DFT results

* calcium diffusion in the Rh lattice: RPBE (remark: the same calculation in r2SCAN missed its lab check) energy of Ca in the substitutional position above its ground-state configuration there 0.00 eV, energy of the Ca–vacancy complex on Rh sites above the most stable Ca configuration there 1.24 eV
* zinc-blende ZnS(110) surface at a H₂S coverage of one per top Zn, with one third of the H₂S present as SH + H, reaction S-H* + WF6 → S-WF5* + HF (first ligand exchange), 1.22 nm² cell: transition-state theory on ωB97M-V//r2SCAN+rVV10 (remark: r2SCAN+rVV10 missed its lab check on barriers; the reference surface relaxed to a lower form) log10[k(300 °C)/s⁻¹], starting from the adsorbed state 3.9, log10[k(400 °C)/s⁻¹], starting from the adsorbed state 5.2
* amorphous indium-gallium oxide (2:1 In:Ga), In atom (bonded to 6 O; to 5 O without the defect; 2.82 Å from the defect) at an O vacancy (charge 0; the missing O was bonded to 2 In and 2 Ga; nearest metals Ga at 1.6 Å, Ga at 1.7 Å, In at 2.6 Å, In at 2.8 Å and Ga at 3.4 Å): LAK on r2SCAN geometries (remark: such values missed their lab check, which had only other elements; a learned potential made the glass; includes a lasting rearrangement of the glass) ¹¹⁵In NMR quadrupolar coupling parameter C_Q -213 MHz
* 4H-silicon carbide (No. 186), substitutional boron impurity at the silicon site complexed with a substitutional magnesium impurity at the silicon site, 4H polytype, charge -1, spin 1, on the quasi-cubic site of Si and the quasi-cubic site of Si, about C1 symmetry, nucleus: C with 3 Si at 1.85 to 1.86 Å and 1 Mg at 2.16 Å, 3.53 Å from the atom with the most spin: r2SCAN on HSE06 geometries (remark: the ground state is unsure; in a test radical the isotropic part was over 25% off the all-electron value) ¹³C Fermi contact term a 35.0 MHz, ¹³C anisotropic hyperfine parameter b (A∥ = a + 2b) 22.4 MHz